DFT results

Ti_2/W2N(001), tetragonal β-Mo2N prototype, unterminated by PBEsol (remark: the surface is metastable, as it has a lower form; the same calculation in r2SCAN+rVV10 missed its lab check; reactions weren't searched for, so a lower one may exist) => energy difference E(surface bonds broken) − E(lowest intact form) -1.22 eV
the gas-phase dissociative electron attachment e⁻ + HfF2Cl2 → HfF2Cl⁻ + Cl by CCSD(T)//ωB97X-D3(BJ) (remark: not checked against measurements) => 0 K thermochemical limit for the reaction 3.87 eV